formula, system, functional, remark, result
"hydroxylated α-cristobalite SiO2(101) (single silanols, 4.9 OH/nm²)", "reaction O-WF5* + MeNH2 → O-WF4(NHMe)* + HF (co-reactant's ligand exchange; following O-H* + WF6 → O-WF5* + HF; the grafted W is bonded to one O of the surface), cell area 1.63 nm²", transition-state theory on HSE06-D3(BJ)//r2SCAN+rVV10 with a ωB97M-V cluster correction, r2SCAN+rVV10 missed its lab check on barriers; a higher saddle may lie on the way; the products lie above the transition state, log10 of the rate constant (s⁻¹) for reaction from the adsorbed state at 300 °C 6.2; log10 of the rate constant (s⁻¹) for reaction from the adsorbed state at 400 °C 7.4
otherwise H-covered Ge(110), "reaction GeCl3* + H* → GeCl2* + HCl(g) (elimination from an adsorbed fragment; the group's Cl leaves with the other site's H) at two bonded surface atoms (Ge-GeCl3 and Ge-H), 1.36 nm² cell", transition-state theory on r2SCAN+rVV10, not checked against measurements; the products lie above the transition state, log10 of k in 1/s for the activated step at a temperature of 300 °C -3.0; log10 of k in 1/s for the activated step at a temperature of 400 °C -0.5; log10 of k in 1/s for the activated step at a temperature of 500 °C 1.3